| Crystal | Space group | Theory | Remark | ΔH_mix relative to Zr3NbTi4Si8 (Pmm2) and Hf3NbTi4Si8 (Pmm2) [meV atom⁻¹] |
|---|---|---|---|---|
| HfZr2NbTi4Si8 | Pmm2 | r2SCAN | doubtful: it includes the strain energy of another functional's geometry | 1.493 |